{"formula": "α-cristobalite SiO2(101) with 4.9 single silanols per nm²", "case": "etch step (*CH2)SiF(CH3)2 + HCl(g) → *CH3 + SiClF(CH3)2(g) (HCl breaking the last Si-C back bond), 1.63 nm² cell", "xc": "rev-vdW-DF2//r2SCAN+rVV10", "remark": "not checked against measurements", "reactant adsorption energy (negative if bound) [eV]": -0.38, "energy of the separated products relative to the separated reactants [eV]": -0.65, "energy of the adsorbed products relative to the separated reactants [eV]": -1.03, "energy required to desorb the volatile reaction product [eV]": 0.38}
{"formula": "H-covered Ge(001)-2×1", "case": "reaction SnCl2(g) + H* → SnHCl2* (insertion in a surface bond) at a surface Ge atom, 2.56 nm² cell", "xc": "HSE06-D3(BJ)//r2SCAN+rVV10 with a ωB97M-V cluster correction", "remark": "not checked against measurements", "adsorption energy before reaction (negative if bound) [eV]": -0.81, "reaction energy with the separated reactants as the zero of energy, to the product [eV]": -0.74}
{"formula": "unpassivated, adsorbate-free Si(001) surface, 2×1", "case": "reaction GeH3CH3(g) → GeH2CH3* + H* (dissociative adsorption) at facing atoms of two dimer rows (bare Si and bare Si), 2.36 nm² cell", "xc": "RPBE//r2SCAN+rVV10", "remark": "not checked against measurements", "adsorption energy before reaction (negative if bound) [eV]": 0.01}
{"formula": "ScF3(100) at its fivefold site", "case": "ligand transfer F* + BCl3 → Cl* + BFCl2, which hands Cl to a top Sc atom (originally bonded to 5 F; already with 2 Cl in place of as many F), 1.62 nm² cell", "xc": "rev-vdW-DF2//r2SCAN+rVV10", "remark": "not checked against measurements", "adsorption energy before reaction (negative if bound) [eV]": -1.00}
{"formula": "HfF4 (100) surface", "case": "ligand transfer F* + Al(CH3)3 → CH3* + AlF(CH3)2, which hands CH3 to a top Hf atom (originally bonded to 6 F; already with 1 CH3 in place of as many F), 1.52 nm² cell", "xc": "rev-vdW-DF2//r2SCAN+rVV10", "remark": "not checked against measurements", "adsorption energy before reaction (negative if bound) [eV]": -0.87, "reaction energy before product desorption, relative to the separated reactants [eV]": -1.06, "ΔE_rxn (separated reactants → separated products, lowest-energy surface configuration found) [eV]": 0.45}
{"formula": "hydroxylated monoclinic HfO2(-111), with 2.3 terminal OH and 2.3 bridging OH per nm²", "case": "reaction O-H* + W(NtBu)2(NMe2)2 → O-W(NtBu)2(NMe2)* + HNMe2 (first ligand exchange), 1.31 nm² cell", "xc": "HSE06-D3(BJ)//r2SCAN+rVV10", "remark": "not checked against measurements", "adsorption energy before reaction (negative if bound) [eV]": -2.01, "overall reaction energy, from separated reactants to separated products [eV]": -1.09, "energy of reaction from isolated reactants to isolated products, at the best site identified [eV]": -2.87, "reaction energy ΔE, separated reactants → adsorbed products (before desorption) [eV]": -1.85, "energy needed to release the adsorbed product into the gas phase [eV]": 0.76}
{"formula": "β-Si3N4(0001) (NH2: 6.0/nm², NH: 6.0/nm²)", "case": "reaction N-Zr(NMe2)3* + N2H4 → N-Zr(NMe2)2(NHNH2)* + HNMe2 (co-reactant's ligand exchange; following N-H* + Zr(NMe2)4 → N-Zr(NMe2)3* + HNMe2; the grafted Zr is bonded to one NH and one NH2 of the surface), 1.50 nm² cell", "xc": "HSE06-D3(BJ)//r2SCAN+rVV10", "remark": "not checked against measurements; includes a rearrangement of the surface", "reactant adsorption energy (negative if bound) [eV]": -0.86}
{"formula": "InF3 (01-12) surface", "case": "ligand transfer F* + SiHCl(CH3)2 → H* + SiFCl(CH3)2, which hands H to a top In atom (originally bonded to 6 F), 1.17 nm² cell", "xc": "RPBE//r2SCAN+rVV10", "remark": "not checked against measurements", "adsorption energy before reaction (negative if bound) [eV]": 0.22}